Ba5Mo2N7 (P-1, triclinic) | r2SCAN | C11: 101 GPa | C12: 44.2 GPa | C13: 46.5 GPa | C22: 103 GPa | C23: 42.1 GPa | C33: 100 GPa